DFT results

With HSE06 hybrid DFT, we obtain for B2 MgO (under an applied pressure of 4 GPa) an effective mass of electrons of 0.31 mₑ. With rSCAN, we obtain for delta-Al₃Ni₂ [P3̄m1] (shear strain of +2.25% between the [11̄00] and [0001] directions) an electronic DOS in a window of about ±0.2 eV centered on the Fermi energy of 0.241 states/eV per atom. With r2SCAN meta-GGA, we obtain for monoclinic IrNiCu₂ [C2/m] (under biaxial strain of +2% in the (100) plane, other dimensions fixed) (remark: doubtful) an energy relative to the unstrained structure of 16.04 meV/atom. With rVV10, we obtain for LaGdH2I4 [C2/m] a ΔEf of -1.5 eV/atom. With PET-MAD-S 1.6 (machine-learned potential), we obtain for cubic Ca₂NF [Fd3̄m] a ΔEf of -2.3 eV/atom. With r2SCAN meta-GGA, we obtain for trigonal TaMoSi₂C₄ [P3m1] (ordered P3m1 structure with 30% unlike-atom pairs) an electronic DOS in a window of about ±0.4 eV centered on the Fermi energy of 0.400 states/eV per atom and a ΔE relative to the P3m1 ordered structure (20% unlike pairs) of 59.54 meV/atom. With r2SCAN meta-GGA, we obtain for rhombohedral In₆AlP₂Sb₅ [R3m] a ΔEf of -0.2 eV/atom. Calculations on B27 TiSi (shear strain of +1.2% between the [001] and [100] directions) with HSE06 hybrid DFT yield an electronic DOS in a window of about ±0.2 eV centered on the Fermi energy of 0.207 states/eV per atom.